{"compound": "Sr2TiNbO6", "space_group": "I4/m", "system": "Y substituting for Sr, 25% Y", "method": "DFT-PBEsol", "density of states within about 0.4 eV of the Fermi level [states/eV per atom]": 0.308}
{"compound": "marcasite-type FeSe2", "system": "(100) face, 21.2 Å film", "method": "DFT-PBEsol", "surface energy [J/m2]": 1.79}
{"compound": "Al1 Cu3 In2 O6", "space_group": "C2/m", "system": "(100) face, 14.1 Å film", "method": "PBE+U+D3(BJ)", "electron affinity [eV]": 5.56}
{"compound": "C14 Mg2Y", "system": "neutral yttrium monovacancy, 36-atom cell", "method": "DFT-PBEsol", "mean outward shift of the defect site's first shell of neighbours [Å]": 0.021, "largest shift of a host atom [Å]": 0.054}
{"compound": "Ga1 In3 Se4", "space_group": "I-42m", "method": "DFT-r2SCAN", "energy of formation [eV/atom]": -0.57}
{"compound": "Al4 P3 Sb1", "space_group": "R3m", "system": "carbon dopant on a phosphorus site (site 1 of 3), 1 in 12", "method": "DFT-r2SCAN", "calculated widest gap near the Fermi level [eV]": 0.206, "calculated gap between filled and empty levels [eV]": 0.000}
{"compound": "ZrTiSi2", "space_group": "Pmn21", "system": "Al substituting for Si (next to 2 Si, 3 Ti and 4 Zr), 1 in 16", "method": "DFT-PBEsol", "substitution energy [eV]": 1.03}
{"compound": "MgHgZnS3", "space_group": "P3m1", "system": "(11-20) surface, 6.0 Å film", "method": "HSE06@PBE", "ionization energy [eV]": 6.62}
{"compound": "Ca1 Cl2", "space_group": "Fm-3m", "system": "(311) face, 10.0 Å film", "method": "DFT (LDA)", "electron affinity [eV]": 3.33}
{"compound": "In2GaP3", "space_group": "P3m1", "system": "(11-20) surface, 8.1 Å film", "method": "DFT-PBEsol", "calculated band gap [eV]": 1.26}
{"compound": "As1 Cs1 O2", "space_group": "Pbcm", "method": "DFT-r2SCAN", "energy of formation [eV/atom]": -1.66}
{"compound": "Cd3 Hg2 S4 Se1", "space_group": "R3m", "system": "(11-20) face, 8.5 Å film", "method": "PBE0", "ionization energy [eV]": 6.71}